HfOsCoGa [F-43m], on the lattice of HfFeCoGa by DFT-r2SCAN → mean nearest-neighbour (NN) spacing 2.580 Å, mean distance d_avg of the 8 nearest atoms from the Os site 2.580 Å
TiFe5 [F-43m], at 5 GPa by DFT-PBEsol → magnetic moment 1.54 μ_B/atom
BeGaAlSe4 [I-4], -0.8% biaxial strain in the (001) plane by PET-OMAD-S (machine-learned potential) → E_strain 0.632 meV per atom, average in-plane stress (tensile positive) -0.583 GPa
Ca2AgSn [Fm-3m] by DFT-PBEsol (remark: without LO-TO splitting) → highest Γ-point phonon frequency 188 1/cm
Zr2AgCu [P4mm] by PET-MAD-S 1.6 (machine-learned potential) (remark: without LO-TO splitting) → highest Γ-point phonon frequency 212 1/cm
RuIrPbO6 [P312], at 8 GPa by DFT-PBEsol → frequency of the lowest Γ-point optical mode (negative values denote imaginary frequencies) -71.42 1/cm
MgInAlO4 [R3m] by DFT-PBEsol → cell volume per atom 11.2 Å³ per atom
NbNiCo4 [F-43m], on the lattice of NbIrCo4 by DFT (LDA) → calculated energy gap 0.00 eV
Hf2S (dihafnium sulfide) [P6_3/mmc], -1.2% uniaxial strain along [11-20] by optPBE-vdW → E_strain 1.380 meV per atom, σ (uniaxial, tension positive) -1.834 GPa
LiLu2NbO6 [R3] by SevenNet-0+D3(BJ) (machine-learned potential) → arithmetic mean of the Voigt and Reuss shear moduli 47.36 GPa, Hill-averaged Young's modulus 113.9 GPa, single-crystal elastic constant C11 186.0 GPa, single-crystal elastic constant C12 80.75 GPa, single-crystal elastic constant C13 24.02 GPa, single-crystal elastic constant C33 60.12 GPa
Sn3Pb3S2Se4 [C2] by DFT-PBEsol → mass per unit volume 7.124 g/cm3, mean nearest-neighbour (NN) spacing 2.932 Å, lattice parameter a 7.292 Å, b-axis lattice constant 12.63 Å, c-axis length 7.292 Å, conventional unit cell angle β 109.5 degrees
Hf2CrIn [P4/mmm], +0.8% uniaxial strain along [100] by PET-OMat-S (machine-learned potential) (remark: without LO-TO splitting) → highest Γ-point phonon frequency 196 1/cm
HfNi2Si2 [I4/mmm], -1% uniaxial strain along [001] by PBEsol+DMFT → largest screened d-shell local moment in the paramagnetic phase 0.051 Bohr magnetons, max. instantaneous d moment 0.962 Bohr magnetons, quasi-particle mass in units of the bare band mass 1.126
SrGaTaO5 [C2/c] by DFT-r2SCAN → reciprocal of the direction-averaged inverse hole effective mass 2.589 m₀
HfMo2N [P4/nmm] by DFT-PBEsol (remark: without LO-TO splitting) → highest Γ-point phonon frequency 575 1/cm
RuRhCdSn [F-43m], on the lattice of RuRhZnSn by DFT-PBEsol → calculated energy gap 0.00 eV
NbTaSi2C4 [P3m1], -2.4% uniaxial strain along [11-20], other dimensions held by DFT-PBEsol → DOS within ~0.2 eV of EF 0.388 states/eV per atom, E_strain 8.698 meV per atom, σ (uniaxial, tension positive) -9.682 GPa
MnNiF6 [R-3] by revPBE0 → magnetic moment 0.62 μ_B/atom; vs expt.: saturation moment per atom 0.569 μB (LiSbF6 type, 4.2 K, magnetization vs 1/H)
Zr3Ir6Fe2Co [C2/m] by DFT-r2SCAN (remark: doubtful: the cell isn't fully relaxed) → formation energy -0.57 eV atom⁻¹
Pb2SnSTe2 [P3m1], -1.6% biaxial strain in the (0001) plane by DFT-r2SCAN → E_strain 4.865 meV per atom, average in-plane stress (tensile positive) -1.252 GPa
ZnIn3PTe2Se2 [P1] by DFT-PBEsol → formation energy -0.38 eV atom⁻¹
Cs4AuCuAs2 [C2/m], +0.75% uniaxial strain along [100] by DFT (LDA) → calculated energy gap 0.85 eV
ScNbRu4 [F-43m] by PET-OMat-S (machine-learned potential) → cell volume per atom 16.0 Å³ per atom
AlB2N2P [I-4m2], at 20 GPa by DFT-PBEsol (remark: without LO-TO splitting) → highest Γ-point phonon frequency 1004 1/cm
Mg2La3Sn [Cmmm] by PET-OMat-S (machine-learned potential) (remark: without LO-TO splitting) → highest Γ-point phonon frequency 188 1/cm
AgInTe2 [P-4m2] by DFT-r2SCAN → bulk elastic modulus 42 GPa; vs expt.: AgInTe2 (chalcopyrite, I-42d): bulk modulus 29.6 GPa
K2PbI4 [C2/m] by DFT-HSE06 → cell volume per atom 45.3 Å³ per atom
Rb2TlInTe2 [Pm] by DFT-PBEsol → cell volume per atom 40.5 Å³ per atom
Ba2MgSeO6 [Fm-3m] by DFT-PBEsol → bulk elastic modulus 128 GPa
Ti4CuAl3 [P3m1] by MN12-L → DOS within ~0.2 eV of EF 0.761 states/eV per atom
PbHfO3 (lead hafnium oxide) [R3m] by DFT-PBEsol → frequency of the lowest Γ-point optical mode (negative values denote imaginary frequencies) 69.84 1/cm
SnTe (tin monotelluride) [Pnma] by TPSS (remark: doubtful) → calculated minimum direct band gap 0.805 eV; vs expt.: SnTe (NaCl type, Fm-3m): band gap 0.18 eV (300 K)